{"formula": "ZrRuRhGa", "sg": "F-43m", "case": "gap: HSE06, wavelength: 365, period: 100, width: 30, height: 150", "xc": "r2SCAN, with independent particles", "365 nm refractive index (RI) of the film": 4.09, "365 nm k value of the film": 2.75}
{"formula": "Cs4Pb3Sn", "sg": "P-43n", "xc": "DFT-r2SCAN", "density [g cm⁻³]": 5.17, "energy above the convex hull of competing phases [meV per atom]": 2, "E_coh [eV atom⁻¹]": 2.21}
{"formula": "columbite-type cadmium metavanadate", "xc": "r2SCAN+U with the gap of HSE06, with independent particles", "248 nm k value of the film": 1.75, "248 nm refractive index (RI) of the film": 2.84}
{"formula": "Co2Sn5", "sg": "C2/c", "xc": "DFT-r2SCAN", "ħω_p (r²SCAN) [eV]": 3.46, "r2SCAN square-wire resistivity ρ (w = 8 nm, T = 300 K) [μΩ cm]": 54.7, "r2SCAN electron-phonon resistivity at 77 K in the Ziman approximation [μΩ cm]": 9.40, "electron transport lifetime τtr at room temperature (Drude model, r2SCAN) [fs]": 8.4, "temperature coefficient of the phonon-limited resistivity at room temperature in r2SCAN [% per K]": 0.349, "r2SCAN electrical resistivity anisotropy ratio (max/min)": 1.66}
{"formula": "(100) A15 Mo3Ge surface", "sg": "Pm-3n", "xc": "DFT-r2SCAN", "surface energy γ [J m-2]": 2.48}
{"formula": "CuBe30BSe32", "sg": "Pmm2", "xc": "DFT-HSE06", "calculated VBM–CBM gap [eV]": 3.00}
{"formula": "Zr4N5", "sg": "C2/m", "xc": "DFT-PBEsol", "atomic volume [Å³ per atom]": 12.9}
{"formula": "Sc2HfN3", "sg": "P-3m1", "case": "spin-orbit: if heavy", "xc": "Ziman's formula (on r2SCAN's electron-phonon coupling, with PBEsol's spin-orbit correction)", "phonon-limited TCR at room temperature (r2SCAN, including any SOC correction) [% per K]": 0.493}
{"formula": "LiSc2Ag", "sg": "F-43m", "xc": "DFT-r2SCAN", "density [g cm⁻³]": 4.46, "energy above the convex hull of competing phases [meV per atom]": 226, "E_coh [eV atom⁻¹]": 3.05, "electronic DOS g(EF) [per eV per atom]": 0.17}
{"formula": "HfOS", "sg": "P213", "xc": "r2SCAN+rVV10", "E_f [eV atom⁻¹]": -2.85}
{"formula": "Zr2Al", "sg": "P6_3/m", "xc": "a learned potential, harmonic, on a structure that the potential relaxed and DFT didn't", "lowest Γ-point optical phonon frequency from a machine-learned potential (negative if imaginary) [1/cm]": 20, "MLIP highest zone-center phonon frequency without the non-analytical correction [1/cm]": 305, "lowest cell-doubling zone-boundary phonon frequency (MLIP, imaginary modes shown as negative) [1/cm]": 57, "wavenumber of the largest imaginary mode from a machine-learned force field (written as negative, 0 if absent) [1/cm]": 0, "maximum phonon frequency (machine-learning potential) [1/cm]": 305, "average phonon frequency from a machine-learning interatomic potential [1/cm]": 183}
{"formula": "TiMo2ZnC2", "sg": "P6_3/mmc", "xc": "DFT-r2SCAN", "atomic volume [Å³ per atom]": 12.0}
{"formula": "Cu2ZnTiS4", "sg": "I-4", "case": "temperature: 600, bands: hse06, doping: 21", "xc": "Boltzmann transport at a constant relaxation time (r2SCAN's bands fitted to HSE06's, with spin-orbit coupling)", "n-type Seebeck coefficient S (CRTA, n = 10²¹ cm⁻³, T = 600 K) [μV K⁻¹]": -96, "conductivity effective mass m*c at 600 K for an electron concentration of 10²¹ cm⁻³ [m_e]": 1.53, "Fermi surface complexity factor at an electron concentration of 10²¹ cm⁻³ and 600 K": 1.2, "peak thermoelectric power factor (PF) for electrons at 600 K with a constant relaxation time of 10 fs [μW/(cm K²)]": 17.0, "(S²σ)_max for electron doping along the highest-PF axis (CRTA, τ = 10 fs, T = 600 K) [μW/(cm K²)]": 21.1, "n-type PF_best/PF_worst at 600 K and the optimal doping for the best axis": 1.7}
{"formula": "(10-11) Zr3B2N2 surface", "sg": "P-6m2", "xc": "DFT-r2SCAN", "surface energy γ [J m-2]": 2.49}
{"formula": "KF (potassium fluoride)", "sg": "P6_3/mmc", "case": "(21-30) surface plane", "xc": "DFT-r2SCAN", "surface energy γ [J m-2]": 0.39}
{"formula": "ThPt2CdBi2", "sg": "I-42d", "xc": "r2SCAN+rVV10, with independent particles", "248 nm k value of the film": 2.51, "248 nm refractive index (RI) of the film": 2.25}
{"formula": "Ag2TiO3 (silver titanate)", "sg": "P6_3cm", "case": "temperature: 300", "xc": "DFT-HSE06", "lattice contribution to the thermal conductivity at room temperature, maximum over all directions (Boltzmann transport, HSE06) [W/m-K]": 2.24, "average isotopically pure lattice thermal conductivity at room temperature (BTE, HSE06) [W/m-K]": 2.06, "proportion of heat-carrying phonon scattering due to 4-phonon interactions at room temperature (Peierls-Boltzmann equation, HSE06 hybrid functional) [%]": 14.4, "MFP below which phonons contribute 50% of κ_lat at room temperature (HSE06, BTE) [nm]": 3.5, "κ_lat (a axis, 300 K, HSE06 BTE) [W/m-K]": 1.95, "HSE06-BTE κl ∥ b at room temperature [W/m-K]": 1.95}
{"formula": "Li2Fe4B5", "sg": "Fmmm", "xc": "DFT-PBEsol", "magnetic moment per atom [μB/atom]": 0.00}
{"formula": "Na3PaO4", "sg": "P2/c", "xc": "r2SCAN+rVV10", "density [g cm⁻³]": 5.52, "energy above the convex hull of competing phases [meV per atom]": -45, "E_coh [eV atom⁻¹]": 5.46}
{"formula": "Ca11Si6C6", "sg": "P2_1/c", "xc": "DFT-HSE06", "atomic volume [Å³ per atom]": 21.7}
{"formula": "Li2NiGeO4", "sg": "C2/m", "xc": "DFT-HSE06", "E_f [eV atom⁻¹]": -1.87}
{"formula": "Sc3HfSi4O13N", "sg": "C2/m", "xc": "DFT-r2SCAN", "atomic volume [Å³ per atom]": 11.6}
{"formula": "CuSiB6", "sg": "Cmce", "xc": "r2SCAN with the gap of HSE06, with independent particles", "highest principal refractive index n_max (1310 nm)": 3.34}
{"formula": "NiIr3", "sg": "Pm-3m", "xc": "DFT-r2SCAN", "calculated VBM–CBM gap [eV]": 0.00}